Calculated properties

an O vacancy with added 2 H near the interface of monoclinic HfO2(001) on amorphous SiO2, 0.5 Å into the monoclinic HfO2 from interface 2 by TASK (remark: one site in one model; a metastable level in HSE06; includes a wider rearrangement of the stack; the same calculation in HSE06 missed its lab check) -> (+1/0) charge transition level above the VBM of monoclinic HfO2 0.65 eV